With r2SCAN, we obtain for Li3Zn (Fm-3m, cubic) a cell volume per atom of 16.3 A^3/atom. With HSE12s, we obtain for Ti2FeIr2PdAl2 (P-4m2, tetragonal) (+2% biaxial strain in (001), no Poisson relaxation) (remark: doubtful) an elastic strain energy of 14.58 meV atom⁻¹ and an average in-plane stress (σxx + σyy)/2 (tensile > 0) of 7.576 GPa.